formula, symmetry, system, method, result
HfRh3, Pm-3m, at 10 GPa, GGA-PBEsol, min. optical phonon freq. at Γ (imag. as negative) 149.3 cm^-1
Ca₂SrF₆, P3̄m1, -, GGA-PBEsol, min. optical phonon freq. at Γ (imag. as negative) 95.86 cm^-1; mean clamped-ion dielectric constant 2.314
Eu₃PBi, P6̄m2, -, PET-OMat-S (machine-learned potential), min. optical phonon freq. at Γ (imag. as negative) 33.21 cm^-1
BaSe₂, I4/mmm, -, PET-OMAD-S+D3(BJ) (machine-learned potential), min. optical phonon freq. at Γ (imag. as negative) 44.49 cm^-1
ScBiN₂, C2/m, -, PET-MAD-S 1.6+D3(BJ) (machine-learned potential), min. optical phonon freq. at Γ (imag. as negative) 70.66 cm^-1
Nb₂Ta₃HfN₆, P3m1, -, MACE-MPA-0 (machine-learned potential), min. optical phonon freq. at Γ (imag. as negative) -62.13 cm^-1
LiBSe₂, P3m1, "under biaxial strain of +3% in the (0001) plane, other dimensions fixed", MACE-MPA-0 (machine-learned potential), min. optical phonon freq. at Γ (imag. as negative) 79.58 cm^-1
GaBi₂ScO₆, R3̄, lattice parameters set to ScBi₂AlO₆ values, GGA-PBEsol, min. optical phonon freq. at Γ (imag. as negative) 92.91 cm^-1; mean clamped-ion dielectric constant 6.674; zero-frequency electronic refractive index (directional average) 2.583; linear birefringence (e-ray index minus o-ray index) -0.136
Al3PAs2, Imm2, on the lattice of Ga3PAs2, GGA-PBEsol, min. optical phonon freq. at Γ (imag. as negative) 89.99 cm^-1
ordered Sn₀.₅Si₀.₅O₂, P2, -, MACE-MPA-0 (machine-learned potential), min. optical phonon freq. at Γ (imag. as negative) -84.13 cm^-1
FeLiP, P4/nmm, under uniaxial strain of -3% in the [001] direction, r²SCAN, min. optical phonon freq. at Γ (imag. as negative) 251.1 cm^-1
ordered In₀.₅Al₀.₅P₀.₅Sb₀.₅, Pmm2, -, PET-OMat-S (machine-learned potential), min. optical phonon freq. at Γ (imag. as negative) 65.12 cm^-1
CuO, P4₂/mmc, -, r²SCAN, min. optical phonon freq. at Γ (imag. as negative) 177.3 cm^-1
Mg2CdZnO4, Pm, -, GGA-PBE, min. optical phonon freq. at Γ (imag. as negative) 78.07 cm^-1
CdI2-type ZrTe₂, -, -, rVV10, min. optical phonon freq. at Γ (imag. as negative) 96.63 cm^-1
ordered Ge₀.₃₇₅Si₀.₆₂₅, Amm2, "(001) biaxial strain, ε = +4.5%", GFN1-xTB (tight binding), min. optical phonon freq. at Γ (imag. as negative) 69.95 cm^-1